DFT results

At the transition-state theory on optB88-vdW//r2SCAN+rVV10 level, the reaction HfCpCl3 → Hf(C5H5)Cl2* + Cl* (HfCpCl3 = trichloro(cyclopentadienyl)hafnium) on clean TiN(100) (lateral cell area 1.16 nm², under 10 Pa of gas) (remark: r2SCAN+rVV10 missed its lab check on sticking probabilities) shows an activation energy of the reaction from the adsorbed state, from the local Arrhenius slope at 250 °C of 0.48 eV, a log10 k_fwd (k_fwd in s⁻¹, adsorbed reactant) at 250 °C of 8.3, a log10 of the reverse rate constant in s⁻¹ at 250 °C of 8.7 and a log10 of the forward rate per site in s⁻¹ at 250 °C, ignoring the reverse reaction of 4.1. According to PBE0-D3(BJ), the gas-phase reaction Ti(NMe2)3(acac) → Ti(NMe2)2(acac) + NMe2 (acac: acetylacetonato) has an initial-state Ti-N bond length for the ligand that is lost of 1.921 Å, a cumulative Wiberg-Mayer bond order of the leaving ligand to the remaining fragment of 0.98, a relaxed force constant of the bond that breaks of 271 N/m, a Bader charge of the leaving ligand in the reactant of -0.49 e and an electronic dissociation energy to unrelaxed fragments of 307 kJ mol⁻¹. At the r2SCAN+rVV10 level, the reaction N-H* + MoO2Cl2 → N-MoO2Cl* + HCl at a full inhibitor layer of 1,2-ethanedithiol (bound by ethanedithiol + NH2* → C2H5S2* + NH3; 3.4 per nm²), less one molecule per cell, on amorphous Si3N4, surface groups: 4.3 NH2/nm² + 4.3 NH/nm² (A = 1.16 nm² per cell) (remark: not checked against measurements; its edge-sharing tetrahedra may be unusually reactive; one patch of a glass that a learned potential made; the reference layer relaxed to a lower form; the slab has a lower form) shows an energy change of reaction from isolated reactants to adsorbed products of -0.30 eV and an overall energy change of reaction from isolated reactants to isolated products of 0.06 eV. At the optB88-vdW on rev-vdW-DF2 geometries level, an ordered monolayer of the phosphonic acid C6H7O3P (R-PO(OH)2 → RPO3* + H2, R = phenyl) on pristine Cu(100) (areal density 3.94 nm⁻², 2-molecule supercell) (remark: this kind of calculation missed its lab check; such changes were mostly too negative; noisy by about 0.05 eV) shows a coating-induced work function change of -0.18 eV. According to r2SCAN + Boltzmann transport with a constant mean free path, SrPtAs (P63/mmc, hexagonal) (r2SCAN-optimized geometry) (remark: not checked against measurements) has a transverse orbital magnetoresistance Δρ/ρ at Bλ = 100 T nm (averaged over three axes) of 0.33 %, a transverse orbital magnetoresistance Δρ/ρ at Bλ = 1000 T nm (averaged over three axes) of 13 %, an orbital contribution to the longitudinal magnetoresistance at Bλ = 100 T nm, averaged over x, y and z of 0.11 % and an orbital contribution to the longitudinal magnetoresistance at Bλ = 1000 T nm, averaged over x, y and z of 2.4 %. At the r²SCAN level, wz-GaN:Mg,Mo with 12.5% Mg and 4.17% Mo as percentages of all cation sites (relaxed lattice parameters and positions (zero stress), one Ga40Mg6Mo2N48 SQS, no configurational averaging) (remark: not checked against measurements) shows an ε⊥^S (static, E ⊥ c) of 10.80 and a static dielectric constant along c at fixed strain of 12.70. According to HSE, an H interstitial defect near the Al2O3–GaN(0001) interface (4.6 Å into the amorphous Al2O3 from interface 2, the N face, (000-1), of GaN against Al2O3, bonded to 1 O at charge +1, bonded to 1 Al at charge -1, Fermi level at the VBM of GaN, against H2 molecules) (remark: one site in one model; its depth differs with its charge; not checked against measurements) has an E_form(q = +1) of -2.15 eV. At the r2SCAN + spin-orbit coupling level, Hf3Cu4Si2 (P-62m, hexagonal) (r2SCAN-optimized geometry) shows a G/A (ballistic) across (0001) of 0.254 ×10¹⁵ S/m², a G/A (ballistic) across (10-10) of 0.261 ×10¹⁵ S/m², a G/A (ballistic) across (11-20) of 0.256 ×10¹⁵ S/m² and a G/A (ballistic) across (10-11) of 0.271 ×10¹⁵ S/m².